First-principles data

formula  case  method  remark  nuclear quadrupole coupling constant C_Q of ⁷¹Ga [MHz]
amorphous oxide of Ga and Zn in the atomic ratio 5:1  Ga atom (bonded to 6 O; 3.61 Å from the defect) at an O vacancy with one H 4.0 Å away (charge +1; as H on metal; the missing O was bonded to 3 Ga; the metals nearest to the vacant site are Ga at 1.7 Å, Ga at 2.1 Å, Ga at 2.4 Å, Ga at 3.0 Å and Ga at 3.4 Å)  LAK on r2SCAN geometries  such values missed their lab check; a learned potential made the glass; includes a lasting rearrangement of the glass  19.3